Computed values

We ran HSE06 on copper indium telluride [Pmn21, No. 31] ((001) biaxial strain, ε = +1.5%) and found that its computed VBM–CBM gap is 0.42 eV. In experiments on CuInTe2 (chalcopyrite, I-42d), the band gap is 0.94 eV (single crystal, 1.1e+17 carriers per cm³, 300 K, p-type, as-grown with slight In excess, optical absorption).
When CaIrSiSn [Cmc21, No. 36] (under 2 GPa pressure) is calculated with HISS (remark: doubtful: it relaxed to a cell whose proportions differ from the given one's by over 8%), the computed VBM–CBM gap is 0.00 eV.
When magnesium cyanamide [R-3m, No. 166] (ε = -3% along [0001], all other strain components zero) is calculated with PBEsol, the computed VBM–CBM gap is 3.90 eV.
We ran vdW-DF-C09 on Ti2VPtN [P4/mmm] (-0.5% biaxial strain in the (110) plane) and found that its computed VBM–CBM gap is 0.00 eV.
When MnGa2Al6 [P-62m] (P-62m order with 0% unlike pairs) is calculated with PBEsol, the computed VBM–CBM gap is 0.00 eV.
We ran SOGGA on Fe7Mn3 [P3m1, No. 156] (under +4.5% shear between [0001] and [11-20]) and found that its computed VBM–CBM gap is 0.00 eV.
When Ta3Co5 [Cmmm, No. 65] (under 8 GPa pressure) is calculated with HSE06, the computed VBM–CBM gap is 0.00 eV.
We ran AM05 on CuAg3Hg2Si2S8 [P1, No. 1] and found that its computed VBM–CBM gap is 0.78 eV.